Simulation summary

compound, case, theory, remark, factor by which the reverse reaction is faster with hydrogen than with deuterium at 125 °C, factor by which the reverse reaction is faster with hydrogen than with deuterium at 400 °C
O vacancy near the Si(001)/SiO2 boundary (model no. 3), "0.9 Å into the Si from interface 1, total charge 0, reaction: Si-Si + H2O → Si-OH + H-Si", r²SCAN + harmonic transition-state theory, "one path at one site in one model; the bonds that change differ from those named; only H's modes are counted, with one too many at the saddle; no tunnelling; not checked against measurements", 0.7, 0.8